Computed values

[HSE06] LaLuSi₂ (Amm2): atomic volume = 23.0 Å^3/atom
[HSE06] FeCo₄Pt₆Zn (Pmm2) (remark: doubtful: the cell isn't fully relaxed): net magnetic moment μ = 1.22 μB/atom
[PET-OMat-S (machine-learned potential)] FeGa3 (P42/mnm), +2.25% shear strain between [100] and [001]: strain-induced change in total energy = 2.041 meV atom⁻¹, shear stress = 1.823 GPa
[AM05] Sc₃GaO₆ (R3) (remark: doubtful: it includes the strain energy of another functional's geometry): ΔEf = -3.06 eV atom⁻¹